Relaxed structures from a DFT study of an ordered monolayer of the amine C10H6F17N (R-NH2 → RNH2*, R = 1H,1H,2H,2H-perfluorodecyl) on bare θ-TaN(0001), ending in Ta

They can include metastable forms, forms that only their symmetry keeps from distorting, and reference structures, such as a clean host or a free molecule. Many lattices were held, and may come from another functional. Learned potentials proposed many of the starting structures, and made any amorphous part.

A slab (20 C, 34 F, 12 H, 23 N and 28 Ta atoms), relaxed in rev-vdW-DF2 with the first 21 atoms held:
117
Lattice="-10.1499 2.93 0 -2.5375 -4.395 0 0 0 42" pbc="T T F"
Ta -5.075 -2.93 1
Ta -7.612 -1.465 1
Ta -2.538 -1.465 1
Ta -10.15 0 1
Ta -5.075 0 1
Ta 0 0 1
Ta -7.612 1.465 1
N -6.767 -2.93 2.44
N -1.692 -2.93 2.44
N -9.304 -1.465 2.44
N -4.229 -1.465 2.44
N -6.767 0 2.44
N -1.692 0 2.44
N -9.304 1.465 2.44
Ta -5.075 -2.93 3.88
Ta -7.612 -1.465 3.88
Ta -2.538 -1.465 3.88
Ta -10.15 0 3.88
Ta -5.075 0 3.88
Ta 0 0 3.88
Ta -7.612 1.465 3.88
N -6.767 -2.933 5.33
N -1.693 -2.932 5.331
N -9.304 -1.465 5.327
N -4.23 -1.464 5.33
N -6.764 -0.001 5.331
N -1.689 0 5.331
N -9.307 1.467 5.33
Ta -5.074 -2.931 6.784
Ta -7.611 -1.467 6.781
Ta -2.537 -1.465 6.785
Ta -10.153 0 6.782
Ta -5.075 0 6.788
Ta 0 0 6.79
Ta -7.612 1.465 6.779
N -6.772 -2.939 8.207
N -9.304 -1.466 8.189
N -4.235 -1.457 8.206
N -11.846 -0.009 8.211
N -6.761 0.001 8.202
N -1.68 0 8.208
N -9.311 1.471 8.206
Ta -5.08 -2.921 9.645
Ta -2.531 -1.464 9.645
Ta -7.631 -1.446 9.649
Ta -7.625 1.446 9.645
Ta -10.125 -0.007 9.657
Ta -12.681 -1.463 9.771
Ta -5.06 -0.004 9.763
N -2.571 -4.364 12.098
N -5.235 0.173 12.058
H -5.822 1.021 12.124
H -3.108 -3.497 12.255
H -0.661 -0.756 12.32
H -5.835 -0.62 12.327
H -5.915 -3.371 12.486
H -10.807 -0.71 12.56
H -8.498 1.943 12.806
C -11.512 -1.467 12.949
H -3.543 -0.683 12.944
C -4.064 0.288 12.946
H -7.541 -2.704 14.318
C -11.859 -1.209 14.42
C -4.481 0.719 14.351
H -2.224 -3.168 14.526
F -4.933 -2.593 14.774
H -5.174 -0.012 14.796
H -10.005 2.41 14.802
F -9.705 -0.269 14.863
C -10.642 -1.184 15.325
C -3.296 0.862 15.276
F -7.474 1.98 15.341
F -2.597 -0.327 15.364
F -6.745 -1.791 16.566
C -6.268 -3.072 16.704
F -11.493 0.508 16.715
C -11.029 -0.781 16.786
F -4.764 0.515 17.094
F -12.062 -1.596 17.168
F -4.107 -2.367 17.388
F -8.858 -0.091 17.477
C -5.175 -3.103 17.822
C -9.917 -0.849 17.889
F -9.516 -2.148 18.012
F -2.247 -0.002 17.988
F -6.03 -1.242 19.043
C -5.653 -2.543 19.211
F -10.753 0.978 19.175
C -10.391 -0.33 19.3
F -4.2 1.121 19.604
F -11.483 -1.062 19.673
F -3.499 -1.854 19.963
F -8.227 0.304 20.077
C -4.572 -2.604 20.351
C -9.318 -0.431 20.445
F -4.177 -3.898 20.51
F -8.951 -1.738 20.584
F -5.491 -0.777 21.587
C -5.08 -2.071 21.741
F -10.187 1.404 21.704
C -9.82 0.097 21.84
F -6.143 -2.832 22.135
F -10.911 -0.634 22.217
F -2.938 -1.349 22.528
F -7.709 0.827 22.685
C -4.013 -2.11 22.887
C -8.764 0.017 22.993
F -3.604 -3.397 23.077
F -8.317 -1.266 23.121
F -4.942 -0.298 24.181
C -4.518 -1.577 24.272
C -9.294 0.458 24.4
F -9.786 1.714 24.365
F -5.524 -2.342 24.747
F -10.257 -0.381 24.839
F -3.484 -1.629 25.142
F -8.258 0.42 25.269

A slab (20 C, 34 F, 12 H, 23 N and 28 Ta atoms), relaxed in rev-vdW-DF2 with the first 21 atoms held:
117
Lattice="-10.1499 2.93 0 -2.5375 -4.395 0 0 0 42" pbc="T T F"
Ta -5.075 -2.93 1
Ta -7.612 -1.465 1
Ta -2.538 -1.465 1
Ta -10.15 0 1
Ta -5.075 0 1
Ta 0 0 1
Ta -7.612 1.465 1
N -6.767 -2.93 2.44
N -1.692 -2.93 2.44
N -9.304 -1.465 2.44
N -4.229 -1.465 2.44
N -6.767 0 2.44
N -1.692 0 2.44
N -9.304 1.465 2.44
Ta -5.075 -2.93 3.88
Ta -7.612 -1.465 3.88
Ta -2.538 -1.465 3.88
Ta -10.15 0 3.88
Ta -5.075 0 3.88
Ta 0 0 3.88
Ta -7.612 1.465 3.88
N -6.769 -2.929 5.33
N -1.692 -2.933 5.331
N -9.302 -1.465 5.331
N -4.229 -1.465 5.327
N -6.769 -0.002 5.331
N -1.689 -0.001 5.331
N -9.305 1.467 5.33
Ta -5.075 -2.929 6.778
Ta -7.613 -1.464 6.789
Ta -2.535 -1.466 6.78
Ta -10.15 0 6.785
Ta -5.079 0 6.781
Ta 0 0 6.79
Ta -7.613 1.466 6.785
N -6.773 -2.924 8.204
N -1.697 -2.939 8.209
N -9.294 -1.463 8.206
N -4.23 -1.466 8.186
N -6.772 -0.007 8.21
N -1.686 0.001 8.202
N -9.311 1.473 8.21
Ta -5.087 -2.949 9.642
Ta -2.559 -1.449 9.647
Ta -10.156 0.008 9.649
Ta -7.606 1.47 9.645
Ta -5.049 -0.001 9.653
Ta -12.674 -1.468 9.768
Ta -7.609 -1.463 9.767
N -2.76 -4.286 12.074
N -7.576 -1.38 12.087
H -3.292 -3.407 12.176
H -8.101 -0.506 12.239
H -5.602 -0.711 12.332
H -0.885 -0.657 12.262
H -8.187 -2.157 12.376
H -11.065 -0.601 12.69
H -5.889 -2.401 12.784
C -6.311 -1.383 12.85
H -8.719 2.042 12.87
C -11.771 -1.387 13.009
C -6.509 -0.936 14.3
H -6.916 0.088 14.33
F -4.219 -0.242 14.414
C -12.222 -1.181 14.459
H -2.558 -3.129 14.58
H -7.223 -1.588 14.826
H -10.414 2.444 14.76
F -10.059 -0.361 15.025
C -5.211 -0.948 15.08
F -4.741 -2.245 15.209
C -11.053 -1.252 15.415
F -7.946 1.882 15.385
F -5.464 1.048 16.313
C -5.372 -0.31 16.501
F -1.59 -2.514 16.922
C -11.443 -0.921 16.888
F -6.554 -0.757 17.018
F -3.055 -0.193 16.994
F -10.039 2.77 17.192
F -9.152 -0.792 17.512
C -4.242 -0.591 17.545
F -4.208 -1.934 17.78
C -10.356 -1.242 17.972
F -7.761 1.798 18.122
F -6.972 -2.907 18.703
C -4.442 0.142 18.924
F -10.561 0.769 19.226
C -10.63 -0.587 19.373
F -5.661 -0.219 19.419
F -2.135 0.205 19.522
F -11.893 -0.934 19.761
C -3.35 -0.183 20.008
F -8.361 -0.681 20.081
F -3.333 -1.53 20.224
C -9.619 -1.005 20.501
F -7.156 2.04 20.683
F -6.152 -2.516 21.188
C -3.592 0.528 21.391
F -9.873 1.043 21.718
C -9.879 -0.312 21.889
F -4.804 0.132 21.877
F -3.829 -3.767 22.033
F -11.109 -0.7 22.335
C -2.512 0.221 22.483
F -7.597 -0.218 22.596
F -2.476 -1.124 22.715
C -8.825 -0.653 22.997
F -8.78 -2.006 23.18
F -5.325 -2.134 23.739
C -5.291 -3.479 23.866
F -9.134 1.344 24.306
C -9.11 -0.005 24.394
F -3.909 0.499 24.424
F -4.267 -3.812 24.683
F -10.284 -0.433 24.903
F -8.114 -0.368 25.233

A slab (20 C, 34 F, 12 H, 23 N and 28 Ta atoms), relaxed in rev-vdW-DF2 with the first 21 atoms held:
117
Lattice="-10.1499 2.93 0 -2.5375 -4.395 0 0 0 42" pbc="T T F"
Ta -5.075 -2.93 1
Ta -7.612 -1.465 1
Ta -2.538 -1.465 1
Ta -10.15 0 1
Ta -5.075 0 1
Ta 0 0 1
Ta -7.612 1.465 1
N -6.767 -2.93 2.44
N -1.692 -2.93 2.44
N -9.304 -1.465 2.44
N -4.229 -1.465 2.44
N -6.767 0 2.44
N -1.692 0 2.44
N -9.304 1.465 2.44
Ta -5.075 -2.93 3.88
Ta -7.612 -1.465 3.88
Ta -2.538 -1.465 3.88
Ta -10.15 0 3.88
Ta -5.075 0 3.88
Ta 0 0 3.88
Ta -7.612 1.465 3.88
N -6.769 -2.929 5.33
N -1.693 -2.932 5.331
N -9.302 -1.465 5.33
N -4.229 -1.465 5.327
N -6.768 -0.002 5.33
N -1.689 -0.001 5.33
N -9.305 1.467 5.33
Ta -5.075 -2.93 6.78
Ta -7.612 -1.466 6.789
Ta -2.535 -1.467 6.782
Ta -10.15 0.001 6.784
Ta -5.077 0.001 6.782
Ta 0.001 0 6.791
Ta -7.612 1.465 6.783
N -6.77 -2.927 8.206
N -1.696 -2.938 8.21
N -9.294 -1.467 8.204
N -4.229 -1.466 8.188
N -6.772 -0.009 8.207
N -1.683 0 8.205
N -9.309 1.473 8.207
Ta -5.082 -2.947 9.647
Ta -10.15 0.001 9.645
Ta -7.607 1.459 9.643
Ta -2.548 -1.444 9.655
Ta -5.049 -0.017 9.654
Ta -7.625 -1.46 9.764
Ta -10.146 2.929 9.774
N -7.541 -1.628 12.091
N -12.634 -1.468 12.125
H -6.955 -2.474 12.179
H -9.575 2.051 12.275
H -6.963 -0.826 12.379
H -12.006 -0.688 12.361
H -6.868 1.898 12.436
H -1.879 -0.695 12.496
H -4.171 -3.367 12.807
C -8.754 -1.743 12.918
H -9.29 -0.78 12.867
C -1.177 0.032 12.939
C -8.426 -2.146 14.357
C -0.94 -0.284 14.423
H -5.373 1.273 14.374
F -3.069 -1.332 14.503
H -10.562 1.683 14.535
F -8.031 1.228 14.658
H -7.754 -1.41 14.827
H -2.87 -3.903 14.916
C -2.263 -0.399 15.147
F -2.951 0.802 15.102
C -9.668 -2.257 15.213
F -10.333 -1.048 15.274
F -6.361 0.354 16.517
F -1.672 -2.15 16.594
C -2.13 -0.862 16.64
F -4.394 -1.464 16.742
C -6.788 1.652 16.655
F -8.282 -1.972 17.091
F -1.187 -0.087 17.262
F -8.941 0.896 17.31
C -3.447 -0.802 17.476
F -3.809 0.508 17.592
C -7.907 1.674 17.75
F -10.886 -1.441 17.902
F -2.629 -2.532 18.946
C -3.484 -1.47 18.923
F -6.975 -0.124 19.032
F -4.76 -1.925 19.082
C -7.414 1.164 19.157
F -8.907 -2.439 19.532
F -9.592 0.515 19.903
F -1.856 -0.171 20.064
C -3.162 -0.563 20.163
F -3.973 0.532 20.154
C -8.483 1.2 20.309
F -8.83 2.498 20.546
C -3.377 -1.29 21.544
F -7.851 -0.789 21.48
F -2.609 -2.416 21.571
F -4.695 -1.642 21.644
C -7.959 0.561 21.654
F -6.723 1.063 21.939
F -10.156 0.441 22.569
C -3.036 -0.43 22.807
F -1.726 -0.051 22.757
F -3.825 0.684 22.821
C -8.883 0.818 22.889
F -8.873 2.147 23.195
F -8.601 -1.292 24.022
C -3.255 -1.161 24.177
C -8.478 0.042 24.189
F -2.489 -2.269 24.27
F -4.551 -1.506 24.342
F -7.205 0.324 24.542
F -2.905 -0.308 25.165
F -9.305 0.43 25.185

A slab (10 C, 17 F, 6 H, 13 N and 16 Ta atoms), relaxed in rev-vdW-DF2 with the first 12 atoms held:
62
Lattice="5.0749 2.93 0 -5.0749 2.93 0 0 0 42" pbc="T T F"
Ta 0 0 1
Ta -2.538 1.465 1
Ta 2.537 1.465 1
Ta 0 2.93 1
N 0.846 1.465 2.44
N -1.692 2.93 2.44
N 3.383 2.93 2.44
N 0.846 4.395 2.44
Ta 0 0 3.88
Ta -2.538 1.465 3.88
Ta 2.537 1.465 3.88
Ta 0 2.93 3.88
N 0.848 1.465 5.33
N -1.692 2.932 5.331
N 3.383 2.928 5.33
N 0.846 4.395 5.328
Ta -2.538 1.465 6.782
Ta 2.538 1.465 6.788
Ta -5.074 2.93 6.782
Ta 0.001 2.931 6.783
N 0.856 1.466 8.207
N -1.696 2.938 8.205
N 3.38 2.922 8.207
N 0.845 4.396 8.196
Ta -0.01 0.011 9.652
Ta -2.518 1.47 9.653
Ta -0.009 2.919 9.654
Ta 2.538 1.47 9.766
N 2.461 1.434 12.1
H 1.108 3.012 12.296
H -3.247 3.571 12.282
H -1.672 4.077 12.399
H 2.794 3.417 12.644
C 2.018 2.649 12.808
F 0.258 4.334 14.206
C 1.737 2.458 14.303
H 0.918 1.735 14.462
F -2.713 1.773 14.812
H 2.625 2.09 14.843
C 1.327 3.785 14.91
F 4.917 2.895 16.392
F -0.277 2.966 16.431
C 0.89 3.683 16.405
F 1.851 2.974 17.075
C 0.672 5.044 17.155
F -3.195 2.737 17.263
F -1.212 4.383 18.458
F -0.821 1.261 18.644
C 0.041 4.903 18.59
F 0.814 4.034 19.308
C -0.068 0.395 19.386
F 1.184 0.912 19.541
F 3.091 2.694 20.674
C 4.351 3.197 20.81
F -1.582 2.502 20.874
C -0.826 1.62 21.595
F 0.024 5.261 21.557
F 0.424 2.139 21.765
F 2.33 3.989 22.938
C -1.477 1.517 23.015
F -1.497 2.757 23.557
F -0.762 0.703 23.819

A slab (10 C, 17 F, 6 H, 13 N and 16 Ta atoms), relaxed in rev-vdW-DF2 with the first 12 atoms held:
62
Lattice="-5.0749 2.93 0 -2.5375 -4.395 0 0 0 42" pbc="T T F"
Ta -2.538 -1.465 1
Ta -5.075 0 1
Ta 0 0 1
Ta -2.538 1.465 1
N -1.692 -2.93 2.44
N -4.229 -1.465 2.44
N -1.692 0 2.44
N -4.229 1.465 2.44
Ta -2.538 -1.465 3.88
Ta -5.075 0 3.88
Ta 0 0 3.88
Ta -2.538 1.465 3.88
N -4.231 -1.464 5.33
N -6.764 -0.001 5.331
N -1.692 0 5.328
N -4.23 1.463 5.331
Ta -2.538 -1.465 6.78
Ta -5.075 0 6.79
Ta -2.54 1.465 6.783
Ta -5.073 2.929 6.783
N -4.235 -1.458 8.204
N -6.759 0.001 8.204
N -1.691 -0.002 8.192
N -4.234 1.456 8.212
Ta -2.542 -1.48 9.648
Ta -2.547 -4.38 9.654
Ta -5.054 -2.928 9.653
Ta -5.072 -0.003 9.769
N -5.057 0.058 12.099
H -5.489 0.966 12.323
H -5.735 -0.673 12.359
H -3.066 0.624 12.379
H -3.385 -1.112 12.518
C -3.772 -0.116 12.799
C -3.854 0.024 14.323
F -4.21 -3.421 14.405
F -1.838 -1.237 14.555
H -4.296 0.992 14.615
H -4.467 -0.776 14.769
C -2.46 -0.048 14.914
F -2.616 -3.953 16.507
C -2.436 0.066 16.471
F -2.818 1.347 16.78
F -3.373 -0.797 16.971
F -5.898 1.341 17.017
C -1.062 -0.251 17.161
C -1.001 0.109 18.692
F -3.699 -2.938 18.821
F -6.245 -1.116 18.773
F -2.037 -0.528 19.312
F -4.561 1.287 19.278
C -4.733 2.635 19.405
C -7.21 -1.403 20.937
F -2.347 -2.993 21.088
F -4.854 -1.013 21.053
F -3.034 1.315 21.446
C -5.845 -1.754 21.626
F -0.589 -0.62 21.582
C -5.795 -1.484 23.167
F -6.068 -0.191 23.444
F -4.545 -1.767 23.601
F -4.132 2.124 23.827

A slab (10 C, 17 F, 6 H, 13 N and 16 Ta atoms), relaxed in rev-vdW-DF2 with the first 12 atoms held:
62
Lattice="5.0749 2.93 0 -5.0749 2.93 0 0 0 42" pbc="T T F"
Ta 0 0 1
Ta -2.538 1.465 1
Ta 2.537 1.465 1
Ta 0 2.93 1
N 0.846 1.465 2.44
N -1.692 2.93 2.44
N 3.383 2.93 2.44
N 0.846 4.395 2.44
Ta 0 0 3.88
Ta -2.538 1.465 3.88
Ta 2.537 1.465 3.88
Ta 0 2.93 3.88
N 0.845 1.466 5.331
N -1.69 2.93 5.33
N 3.383 2.93 5.328
N 0.845 4.394 5.33
Ta -0.001 0 6.783
Ta -2.537 1.464 6.782
Ta 2.538 1.465 6.783
Ta 0 2.93 6.787
N 0.842 1.473 8.206
N -1.682 2.929 8.206
N 3.383 2.93 8.197
N 0.841 4.387 8.206
Ta -2.545 1.478 9.651
Ta -5.059 2.929 9.655
Ta -2.549 4.381 9.655
Ta 0.001 2.937 9.763
N -0.04 2.878 12.098
H -0.117 1.862 12.253
H -2.03 3.453 12.298
H 0.905 3.152 12.401
H -0.848 4.681 12.802
C -1.083 3.607 12.85
F -3.627 3.176 14.105
H -1.266 2.015 14.329
C -1.246 3.118 14.296
F 2.465 2.067 14.867
H -0.421 3.458 14.944
C -2.557 3.612 14.878
F -0.099 0.334 16.291
F -2.842 1.739 16.278
C -2.797 3.109 16.335
C 0.982 0.684 17.058
F 1.038 2.045 17.14
F -1.71 3.48 17.081
F 0.628 4.602 18.39
C -4.303 3.024 18.503
F 3.482 3.339 18.518
F -3.189 3.294 19.246
C -0.478 0.664 19.268
F -0.326 2.012 19.398
F -0.845 4.562 20.589
C 4.378 2.984 20.702
F 2.001 3.263 20.736
F 0.408 0.319 21.46
C 3.126 3.545 21.459
F -1.83 1.967 21.588
F 2.735 1.627 22.864
C 2.902 2.967 22.897
F 1.779 3.53 23.4
F 3.938 3.264 23.708

A slab (10 C, 17 F, 6 H, 16 N and 20 Ta atoms), relaxed in rev-vdW-DF2 with the first 15 atoms held:
69
Lattice="-7.6124 1.465 0 -2.5375 -4.395 0 0 0 42" pbc="T T F"
Ta -5.075 -2.93 1
Ta -7.612 -1.465 1
Ta -2.538 -1.465 1
Ta -5.075 0 1
Ta 0 0 1
N -6.767 -2.93 2.44
N -1.692 -2.93 2.44
N -4.229 -1.465 2.44
N -6.767 0 2.44
N -1.692 0 2.44
Ta -5.075 -2.93 3.88
Ta -7.612 -1.465 3.88
Ta -2.538 -1.465 3.88
Ta -5.075 0 3.88
Ta 0 0 3.88
N -6.767 -2.93 5.328
N -1.693 -2.927 5.331
N -4.226 -1.465 5.332
N -6.767 0 5.328
N -1.693 -0.002 5.332
Ta -2.54 -4.394 6.783
Ta -5.073 -2.931 6.785
Ta -7.615 -1.463 6.78
Ta -2.538 -1.465 6.794
Ta -5.073 -0.001 6.781
N -6.768 -2.931 8.193
N -1.697 -2.922 8.21
N -4.22 -1.465 8.213
N -6.768 0 8.191
N -1.698 -0.006 8.213
Ta -10.137 -2.927 9.651
Ta -5.085 -2.919 9.657
Ta -7.597 -1.481 9.656
Ta -5.1 0.006 9.661
Ta -2.536 -1.471 9.778
N -2.601 -1.412 12.12
H -3.572 -1.086 12.234
H -2.673 -3.49 12.423
H -2.006 -0.623 12.406
H -7.852 -1.227 12.533
C -2.376 -2.593 13
C -8.522 -1.229 13.417
F -5.764 0.782 13.367
H -3.015 -2.521 13.893
F -5.908 -2.427 14.025
H -8.245 -0.37 14.051
C -8.271 -2.507 14.196
C -6.911 -2.508 14.96
F -9.271 -2.699 15.135
F -4.112 -0.483 15.116
F -4.257 -3.712 15.706
F -6.883 -1.381 15.737
C -4.093 0.651 15.889
C -5.254 -3.705 16.644
F -5.083 0.578 16.817
F -2.405 -1.66 16.866
F -5.19 -2.547 17.359
C -2.464 -0.52 17.622
F -7.702 1.155 17.606
F -3.503 -0.611 18.497
C -1.143 -0.413 18.465
F -8.433 -1.311 18.696
F -3.749 -3.679 19.231
C -8.485 -0.156 19.425
F -6.081 -0.087 19.406
C -7.147 -0.073 20.234
F -1.886 -1.707 20.333
F -7.079 -1.156 21.042
F -7.1 1.041 20.995

A slab (10 C, 17 F, 6 H, 16 N and 20 Ta atoms), relaxed in rev-vdW-DF2 with the first 15 atoms held:
69
Lattice="-7.6124 1.465 0 -2.5375 -4.395 0 0 0 42" pbc="T T F"
Ta -5.075 -2.93 1
Ta -7.612 -1.465 1
Ta -2.538 -1.465 1
Ta -5.075 0 1
Ta 0 0 1
N -6.767 -2.93 2.44
N -1.692 -2.93 2.44
N -4.229 -1.465 2.44
N -6.767 0 2.44
N -1.692 0 2.44
Ta -5.075 -2.93 3.88
Ta -7.612 -1.465 3.88
Ta -2.538 -1.465 3.88
Ta -5.075 0 3.88
Ta 0 0 3.88
N -6.767 -2.93 5.328
N -1.692 -2.932 5.332
N -4.229 -1.465 5.328
N -6.768 0.002 5.332
N -1.688 -0.001 5.331
Ta -5.072 -2.932 6.779
Ta -7.613 -1.465 6.785
Ta -2.535 -1.467 6.784
Ta -5.077 0.001 6.78
Ta -7.611 1.465 6.795
N -6.766 -2.933 8.192
N -9.308 -1.474 8.215
N -4.23 -1.466 8.188
N -6.769 0.006 8.213
N -1.68 -0.001 8.212
Ta -5.096 -2.926 9.654
Ta -7.595 -1.462 9.654
Ta -2.539 -1.453 9.654
Ta -5.059 -0.023 9.657
Ta -2.549 -4.388 9.784
N -10 -2.903 12.116
H -6.464 1.244 12.199
H -2.372 -2.292 12.419
H -7.976 0.663 12.446
H -4.793 -3.101 12.496
C -2.663 -3.195 12.992
F -4.291 -0.736 13.349
C -4.136 -3.112 13.389
H -2.037 -3.249 13.897
F -6.76 -1.819 13.921
H -4.425 -3.976 14.007
C -4.391 -1.841 14.172
C -5.779 -1.803 14.888
F -5.75 0.551 15.085
F -3.431 -1.677 15.163
F -8.173 0.462 15.513
F -5.873 -2.929 15.655
C -6.031 -0.569 15.81
F -8.156 -1.599 16.299
C -7.513 -0.404 16.348
F -5.18 -0.652 16.872
F -4.11 -3.958 17.572
F -2.367 -1.631 17.725
C -7.61 0.138 17.821
F -6.712 1.149 17.99
C -1.416 -0.772 18.19
F -7.299 -0.888 18.668
F -3.916 0.101 19.358
C -1.644 -0.578 19.729
F -4.99 -2.709 19.803
C -2.808 0.41 20.072
F -1.94 -1.787 20.281
F -0.505 -0.095 20.308
F -3.095 0.312 21.387

A slab (10 C, 17 F, 6 H, 16 N and 20 Ta atoms), relaxed in rev-vdW-DF2 with the first 15 atoms held:
69
Lattice="-7.6124 1.465 0 -2.5375 -4.395 0 0 0 42" pbc="T T F"
Ta -5.075 -2.93 1
Ta -7.612 -1.465 1
Ta -2.538 -1.465 1
Ta -5.075 0 1
Ta 0 0 1
N -6.767 -2.93 2.44
N -1.692 -2.93 2.44
N -4.229 -1.465 2.44
N -6.767 0 2.44
N -1.692 0 2.44
Ta -5.075 -2.93 3.88
Ta -7.612 -1.465 3.88
Ta -2.538 -1.465 3.88
Ta -5.075 0 3.88
Ta 0 0 3.88
N -6.767 -2.93 5.328
N -1.693 -2.932 5.332
N -4.229 -1.465 5.328
N -6.768 0.002 5.332
N -1.688 -0.001 5.331
Ta -5.073 -2.932 6.779
Ta -7.614 -1.465 6.784
Ta -2.536 -1.467 6.784
Ta -5.078 0.001 6.78
Ta 0 0 6.795
N -6.767 -2.932 8.192
N -1.696 -2.939 8.215
N -4.231 -1.466 8.189
N -6.77 0.006 8.213
N -1.682 -0.002 8.211
Ta -5.098 -2.926 9.654
Ta -7.598 -1.462 9.653
Ta -2.541 -1.452 9.654
Ta -5.06 -0.023 9.658
Ta -2.551 -4.389 9.783
N -10.011 -2.902 12.115
H -9.008 -3.132 12.205
H -2.413 -2.293 12.431
H -7.973 0.653 12.437
H -4.827 -3.131 12.479
C -2.7 -3.203 12.994
F -4.361 -0.766 13.35
C -4.178 -3.139 13.377
H -2.084 -3.258 13.906
F -6.824 -1.877 13.901
H -4.462 -4.011 13.988
C -4.455 -1.876 14.166
C -5.848 -1.854 14.874
F -5.859 0.498 15.059
F -3.504 -1.707 15.164
F -0.658 -1.058 15.528
F -5.938 -2.983 15.639
C -6.12 -0.621 15.793
F -8.238 -1.674 16.262
C -7.603 -0.476 16.338
F -5.263 -0.682 16.853
F -2.458 -1.809 17.726
F -1.732 0.287 17.655
C -7.705 0.031 17.821
F -6.844 1.073 18.002
C -1.529 -0.941 18.219
F -7.346 -1 18.643
F -4.06 -0.249 19.473
C -1.748 -0.827 19.767
F -5.206 -3.006 19.947
C -2.951 0.088 20.174
F -1.982 -2.073 20.266
F -0.625 -0.319 20.355
F -3.2 -0.076 21.49
